DFT results

tetragonal molybdenum disilicide (space group I4/mmm), no deviation from stoichiometry by PBEsol + transition-state theory with r²SCAN vibrations (remark: the same calculation in r2SCAN missed its lab check on diffusion in compounds; a lower path may exist; may not be converged with the cell's size) -> E_a of Mo net-transport diffusivity (not tracer) at 300 °C, ∥ c 8.45 eV, log₁₀ of the c-axis Mo diffusivity for net mass transport (not the tracer diffusivity) in cm²/s at 100 °C -111.8, log₁₀ of the c-axis Mo diffusivity for net mass transport (not the tracer diffusivity) in cm²/s at 300 °C -72.0, log₁₀ of the c-axis Mo diffusivity for net mass transport (not the tracer diffusivity) in cm²/s at 400 °C -60.9